DFT results

## bare MgO(100), ordered monolayer of the sulfonic acid C12H26O3S (R-SO3H → RSO3* + H*, R = dodecyl, H* on a surface anion), 3.79 molecules per nm², 1 per cell
rev-vdW-DF2 results
remark: this kind of calculation missed its lab check; such tilts were far too large
tilt angle of the tails relative to the surface normal: 49 deg